First-principles data

Q: What does DFT (PBEsol) give for a film with its surfaces parallel to the (110) planes of Ag2RhSr4 (roughly 13 angstroms thick, using the ordered phase's crystallographic axes, outermost strontium atoms replaced by barium) (remark: doubtful: the pseudopotential, basis or grid may have caused an error)?
A: The nearest-neighbour distance from a substitution site to the rest of the slab is 2.595 Å.

Task: estimate the DFT (PBEsol) result for a film with its surfaces parallel to the (110) planes of Ag5Zr3 (~7 Å thick, outermost Ag replaced by Mg) (remark: doubtful: a label or description may not fit the structure that was computed).
Answer: nearest-neighbour distance from a substitution site to the rest of the slab 2.679 Å